## the reaction CH2NCCH* → CHCNCH* + H* on Ru(10-11)
RPBE//rev-vdW-DF2 results
remark: not checked against measurements
ΔEr (each adsorbed species calculated separately): 0.17 eV